DFT results

CsRbCu₄F₁₂ (space group Pmn2₁, No. 31) by hybrid DFT (HSE06) -> calculated energy gap 0.91 eV
CaYMnC₂ (space group Pnma, No. 62) by DFT (r2SCAN) -> formation energy from the elements -0.23 eV/atom
WOCl₄ (space group I4, No. 79) by r2SCAN+U+rVV10 -> compression modulus 16 GPa
RbLiFe₂O₄ (space group R3, No. 146) by r2SCAN+U -> formation energy from the elements -1.83 eV/atom
In2RuO6 (space group I-42m) by DFT (r2SCAN) -> volume per atom 12.8 A^3/atom
Ti₅NiN (space group Pnma, No. 62) by DFT (r2SCAN) -> density ρ 5.12 g/cm^3, formation energy with respect to competing phases 73 meV atom⁻¹, cohesion energy 5.38 eV/atom, density of states at the Fermi level 0.85 per eV per atom
GeSe2S (space group P-1), (100) surface by DFT (r2SCAN) -> γ_surf 0.04 J/m²
anti-CdCl2-type Cs₂O (space group R3̄m, No. 166) by DFT (r2SCAN) -> calculated energy gap 1.32 eV [expt.: band gap 2.0 eV (n-type)]
Y3ScSi3 (space group Pnma) by DFT (r2SCAN) (remark: the magnetic order is undecided) -> highest magnetic moment on any atom 0.12 μB, μ_0M 0.07 T, absolute DOS spin polarization at E_F 14 %, magnetic energy difference ΔE = E_other − E_FM (lowest-energy other order) 2 meV per magnetic atom
HfTi₂Mn₈Zn (space group Cm, No. 8) by DFT (r2SCAN) -> shear elastic modulus 71 GPa, Young's modulus E 160 GPa
RuVO₅ (space group P2₁/c, No. 14) by r2SCAN+rVV10 -> density ρ 5.34 g/cm^3, formation energy with respect to competing phases 21 meV atom⁻¹, cohesion energy 5.47 eV/atom
WFeBi₂ (space group P4/nmm, No. 129) by r2SCAN+rVV10 (remark: the magnetic order is undecided) -> highest magnetic moment on any atom 2.98 μB, μ_0M 0.34 T, absolute DOS spin polarization at E_F 18 %, magnetic energy difference ΔE = E_other − E_FM (lowest-energy other order) 0.0 meV per magnetic atom
BaFe₂GeSe₆ (space group P1, No. 1) by r2SCAN+rVV10 -> highest magnetic moment on any atom 3.42 μB, μ_0M 0.00 T, magnetic energy difference ΔE = E_other − E_FM (lowest-energy other order) -339 meV per magnetic atom
RhZrSbSe₅ (space group Pnma, No. 62) by r2SCAN+rVV10 -> volume per atom 24.6 A^3/atom
inverse spinel CoFe₂O₄ (space group Imma, No. 74) by r2SCAN+U -> magnetic moment 0.43 μB/atom [expt.: CoFe2O4 (spinel, Fd-3m): saturation moment per atom 0.529 μB]
FeAlSi (space group Cmce, No. 64) by DFT (r2SCAN) -> volume per atom 13.6 A^3/atom